Calculated properties

Calculations on the RuF + OH dissociation channel of the isolated RuF(OH) molecule with r2SCAN-D4//ωB97X-D3(BJ) (remark: not checked against measurements) yield a bond dissociation energy at 0 K of 4.27 eV.